Computed values

* amorphous InGaZnO4, O atom (bonded to 2 Ga and 1 Zn; 1.68 Å from the defect) at interstitial H (charge -1; as a hydroxyl; nearest metals Zn at 2.6 Å, Ga at 2.7 Å, In at 2.7 Å, Zn at 2.8 Å and Ga at 2.8 Å): DFT-r2SCAN (remark: not checked against measurements; a learned potential made the glass; metals trap two of the electrons, and in HSE06 such forms are almost never as stable as charge +1; without the cell's charged background, about 0.2 eV higher per unit of positive charge; with the core hole its sign may differ) initial-state O 1s binding-energy shift (relative to its element's mean in the defect-free film) 0.24 eV, initial-state O 1s binding-energy shift (relative to the same atom without the defect) 0.26 eV